{"compound": "missing silicon atom with 3 added H near the interface of amorphous SiO2 on amorphous InGaZnO4", "system": "a-SiO2 side of interface 1, d = 1.8 Å", "method": "TASK", "remark": "one site in one model; a metastable level in HSE06; includes a wider rearrangement of the stack; the same calculation in HSE06 missed its lab check", "(+3/+2) charge transition level above the VBM of amorphous InGaZnO4 [eV]": 1.20, "(+1/0) charge transition level above the VBM of amorphous InGaZnO4 [eV]": 0.20}